Calculated properties

monoclinic Co3 Rh1 Ru2 Ta2 [C2/m, No. 12]
functional: MACE-MPA-0 (machine-learned potential)
lowest optical phonon at the zone centre (negative if imaginary): 40.57 cm⁻¹

AuCu5Sn6 [C2/m], -1.5% biaxial strain in the (010) plane
functional: DFT-PBE
lattice constant a: 12.47 Å
lattice constant b: 4.282 Å
lattice constant c: 8.902 Å
density: 8.576 g/cm³
mean distance to the nearest neighbour: 2.612 Å
shortest distance from Cu to its first shell of neighbours: 2.489 Å